Simulation summary

| Crystal | Symmetry | Case | Method | Remark | Formation energy [eV] |
|---|---|---|---|---|---|
| Zr5Zn2Sn | Fmmm | neutral Zn vacancy (site 1 of 2), 32-atom cell, from the pure elements | DFT-HSE06 | doubtful: it includes the strain energy of another functional's geometry | 0.98 |
| Hf3TiSe8 | P-3m1 | neutral Ti interstitial, 36-atom cell, from the pure elements | r²SCAN+D3(BJ)+SOC | doubtful: it includes the strain energy of another functional's geometry | -0.72 |
| Ag5Se | P-62m, no. 189 | neutral Se vacancy, 36-site supercell, μ_Ag at the Ag-rich limit | DFT-HSE06 | doubtful: it includes the strain energy of another functional's geometry | 0.70 |
| Ti3ZnN2 | P6_3/mmc, no. 194 | neutral Zn vacancy, 48-atom supercell, elemental reference states | DFT-HSE06 | doubtful: it includes the strain energy of another functional's geometry | 2.78 |
| LaCu4AsP2 | P4/nmm, no. 129 | neutral interstitial Cu, 32-atom supercell, elemental reference states | PET-MAD-S 1.6 (machine-learned potential) | - | 0.75 |
| MoOBr4 | I4, no. 79 | neutral interstitial Br, 30-atom supercell, elemental reference states | mBEEF | doubtful: it includes the strain energy of another functional's geometry | 1.50 |
| AgCuZn2 | I-4m2, no. 119 | neutral Cu-on-Ag antisite defect, 36-atom supercell, elemental reference states | DFT (LDA) | doubtful: it includes the strain energy of another functional's geometry | 0.08 |
| HfTaSSe3 | P3m1, no. 156 | neutral interstitial S, 24-atom supercell, elemental reference states | MS0 | doubtful: it includes the strain energy of another functional's geometry | 1.04 |